First-principles data

crystal	space group	method	formation energy from the elements [eV/atom]
MgPbHg$_{2}$S$_{4}$	Cm	r2SCAN	-0.62
ScBi$_{3}$Se$_{4}$Cl$_{4}$	Cm	r2SCAN+D3(BJ)	-1.14